DFT results

We ran PBEsol on r²SCAN geometries on substitutional Ru on the Nb site in amorphous NbN (average over sites) (remark: not checked against measurements; a learned potential made the glass; the electronic state varies in some hops; sites were chosen for an easy hop of the host's atom) and found that its vacancy-mediated migration barrier into an adjacent Nb vacancy is 1.22 eV and its ΔE_a vs Nb self-diffusion, vacancy hop (barrier difference − binding) is -0.26 eV.
When substitutional Mo on the Nb site in amorphous Ni₆₀Nb₄₀ (average over sites) is calculated with RPBE on r²SCAN geometries (remark: not checked against measurements; a learned potential made the glass; only 2 sites gave a value; sites were chosen for an easy hop of the host's atom), the vacancy-mediated migration barrier into an adjacent Nb vacancy is 1.19 eV.